Calculated properties

Q: What does PBEsol give for strontium palladium phosphide (SrPdP) (space group P63/mmc)?
A: The formation energy per atom is -1.03 eV atom⁻¹.

Q: What does r²SCAN+D3(BJ) give for hafnium titanium sulfide (Hf2TiS6) (space group C2/m)?
A: The formation energy per atom is -1.78 eV atom⁻¹.

Q: What does BLYP+D3 give for silver gallium aluminum oxide (Ag2GaAlO4) (space group Pmma)?
A: The formation energy per atom is -1.87 eV atom⁻¹.

Q: What does PBEsol give for Rb2Mg2AsSb (space group P4mm)?
A: The formation energy per atom is -0.61 eV atom⁻¹.

Task: estimate the r2SCAN result for Ga4Cd (space group C2/m) (remark: doubtful: it relaxed to a cell whose proportions differ from the given one's by over 8%).
Answer: formation energy per atom 0.06 eV atom⁻¹

Task: estimate the optB88-vdW result for lutetium indium sulfide (Lu2InS) (space group R-3m) (remark: doubtful: it includes the strain energy of another functional's geometry).
Answer: formation energy per atom -1.22 eV atom⁻¹

Task: estimate the PBEsol result for MoAl2Cu intermetallic (space group Pmmm).
Answer: formation energy per atom -0.13 eV atom⁻¹

Q: What does vdW-DF2 give for Sr2CuO2F2 (space group I4/mmm)?
A: The formation energy per atom is -2.95 eV atom⁻¹.

Q: What does SevenNet-0 (machine-learned potential) give for Nb4CuSn intermetallic (space group I422)?
A: The formation energy per atom is 0.01 eV atom⁻¹.

Task: estimate the PET-OMat-S (machine-learned potential) result for MgTiZn6 intermetallic (space group P4/mmm).
Answer: formation energy per atom -0.11 eV atom⁻¹

Q: What does r²SCAN+rVV10 give for Na2PbCdCl6 (space group R3) (remark: doubtful: it includes the strain energy of another functional's geometry)?
A: The formation energy per atom is -1.68 eV atom⁻¹.

Task: estimate the PET-OMat-S (machine-learned potential) result for rubidium sodium magnesium antimonide (RbNaMg2Sb2) (space group P4mm).
Answer: formation energy per atom -0.52 eV atom⁻¹

Q: What does HSE06 give for InGa3SbAs3 (space group Pm)?
A: The formation energy per atom is -0.36 eV atom⁻¹.

Task: estimate the PBEsol result for Ga5AlP4Sb2 (space group Pmm2).
Answer: formation energy per atom -0.29 eV atom⁻¹

Task: estimate the vdW-DF-cx result for HfZr3Au2 intermetallic (space group P4mm).
Answer: formation energy per atom -0.45 eV atom⁻¹

Q: What does PBEsol give for NbHf2SiC4 (space group P3m1)?
A: The formation energy per atom is -0.05 eV atom⁻¹.